First-principles data

Calculations on Fe5B3 in I4/mcm with r²SCAN yield a ρ_calc of 7.21 g/cm3, an energy relative to the most stable decomposition products of 11 meV per atom, an atomization energy per atom of 5.47 eV per atom and a N(E_F) of 0.46 per eV per atom.

Calculations on Ag₂CdSiTe₃S in Cm, monoclinic with r2SCAN+rVV10 yield a ρ_calc of 5.64 g/cm3, an energy relative to the most stable decomposition products of 63 meV per atom and an atomization energy per atom of 3.14 eV per atom.

Calculations on YPt2Al2 in I4/mmm with r²SCAN yield a ρ_calc of 9.60 g/cm3, an energy relative to the most stable decomposition products of 4 meV per atom, an atomization energy per atom of 5.75 eV per atom and a N(E_F) of 0.50 per eV per atom.

Calculations on SrZnOSe in P6₃mc, hexagonal with r²SCAN yield a ρ_calc of 4.98 g/cm3, an energy relative to the most stable decomposition products of 0 meV per atom and an atomization energy per atom of 4.16 eV per atom.

With r²SCAN, we obtain for zircon-type terbium arsenate a ρ_calc of 6.23 g/cm3 and an energy relative to the most stable decomposition products of -236 meV per atom.

With r²SCAN, we obtain for monoclinic lithium stannate a ρ_calc of 5.03 g/cm3, an energy relative to the most stable decomposition products of -45 meV per atom and an atomization energy per atom of 4.55 eV per atom. In experiments on Li2SnO3 (C2/c), the density is 4.98 g/cm³ (β, single crystal, X-ray density, X-ray diffraction).

With r2SCAN+rVV10, we obtain for ordered Sn₀.₂₅Ge₀.₇₅ in P4̄m2, tetragonal a ρ_calc of 5.49 g/cm3, an energy relative to the most stable decomposition products of 47 meV per atom, an atomization energy per atom of 3.86 eV per atom and a N(E_F) of 0.02 per eV per atom.

Calculations on Heusler Co₂TaGa with r²SCAN yield a ρ_calc of 11.87 g/cm3, an energy relative to the most stable decomposition products of -112 meV per atom, an atomization energy per atom of 5.40 eV per atom and a N(E_F) of 0.18 per eV per atom.